Computed values

monoclinic zirconia in P21/c, titanium substitutional on zirconium next to a missing oxygen atom, charge 0, spin 1, on the O site with 3 Zr at a mean 2.09 Å, about C1 symmetry, nucleus: Zr with 6 O at 2.04 to 2.16 Å, 4.14 Å from the atom with the most spin by DD-PBE0 on HSE06 geometries (remark: hardly checked against measurements for such a metal; the isotropic part is numerically unsure by about 3 MHz; the isotropic part lacks core polarization) => isotropic component of the ⁹¹Zr hyperfine tensor -21.7 MHz